The (110) surface plane of RbK₂P [Fm-3m] (11.2 Å slab) was studied in DFT-PBEsol, where its surface energy equals 0.27 J/m2.
Within SG4, a Bᵢ⁰ center in BaB₆ [Pm-3m] (in the boron-rich limit, using a cell of 28 atoms) (remark: doubtful: it includes the strain energy of another functional's geometry) is found to have a formation energy of 3.56 eV.
Within DFT-r2SCAN, a (001) film of Fe2Pt (about 11 Å thick, with Ni for the outermost Fe) is found to have a work function of 4.68 eV.
Within r2SCAN+rVV10, Sc₃NiCu₂ [Cmmm] is found to have a density of states within about 0.2 eV of the Fermi level of 0.649 states/eV per atom.
A neutral Ni vacancy (site 1 of 5) in LaScNi10 [Pmmm] (24-atom cell) was studied in r2SCAN+rVV10, where its density of states within about 0.4 eV of the Fermi level equals 0.927 states/eV per atom, its spin polarisation near the Fermi level equals -52.02 %, its net spin moment of the cell equals 7.245 μB and its largest spin moment on one atom equals 0.564 μB.
Within DFT-r2SCAN, the (010) surface of IrF4 [Fdd2] (14.3 Å film) is found to have a largest spin moment on one atom of 1.422 μB.
The (101) surface of CrNi5 [P4/mmm] (9.5 Å film) was studied in DFT-HSE06 (remark: doubtful: it includes the strain energy of another functional's geometry), where its surface energy equals 1.52 J/m2.
Within HSE12, a (10-10) slab of K₂AlF₆ (thickness ≈ 10 Å, indices referred to the ordered cell, Rb substituted for the outermost K) is found to have a work function of 8.43 eV.
Within DFT (LDA), a Fᵢ⁰ center in orthorhombic perovskite KNbO₃ (30-atom simulation cell) is found to have a net spin moment of the cell of 1 μB and a largest spin moment on one atom of 0.433 μB.
Within DD-RSH-CAM, a Na_K center in KHS [R3m] (site fraction 1/12) is found to have a calculated widest gap near the Fermi level of 6.205 eV and a calculated gap between filled and empty levels of 6.205 eV.
Within DFT-HSE06, Ba substituting for K in CsKO2 [C2/c] (1 in 8) is found to have a calculated widest gap near the Fermi level of 2.945 eV and a calculated gap between filled and empty levels of 0.000 eV.
FeCoPd₆ [P4/mmm] was studied in DFT-r2SCAN, where its lattice constant a equals 3.848 Å and its lattice constant c equals 7.763 Å.
A Nb_Si center in cubic perovskite SrSiO₃ (site fraction 1/8) was studied in DFT-r2SCAN, where its lattice constant a equals 3.714 Å, its mean distance from the doped site to its 6 nearest neighbours equals 2.010 Å and its change in volume per atom equals 4.679 %.
A Pt_Si center in pyrite-type SiN₂ (site fraction 1/8) was studied in DFT-PBEsol, where its substitution energy equals 4.18 eV.
Within DFT-PBEsol, an In_Mg center in Mg₂C₃ [Pnnm] (site fraction 1/16) is found to have a substitution energy of 2.82 eV.
A V_Ge⁰ center (site 2 of 5) in Sn₃Ge₅Se₅Te₃ [Pm] (32 atoms per supercell, pure elements as reference) was studied in PET-MAD-S 1.6 (machine-learned potential) (remark: doubtful: it includes the strain energy of another functional's geometry), where its formation energy equals 0.81 eV.